Computed values

F6FeY, point defect Co_Fe in a sheet, Co doping level: 16.7% by DFT (PBEsol) → VBM depth below vacuum 7.54 eV
Fe5As4 (space group Imm2) by PET-OMat-S (machine-learned potential) → enthalpy of formation -0.12 eV/atom